Calculated properties

With PBEsol against the same mixture relaxed again, we obtain for ScZr6N8 [Fm-3m] (compare: mixture) a PBEsol energy relative to the mixture of competing phases of 18 meV/atom.
With PBEsol against the same mixture relaxed again, we obtain for hexagonal ScBC [P6₃/mmc] (compare: mixture) a PBEsol energy relative to the mixture of competing phases of -37 meV/atom.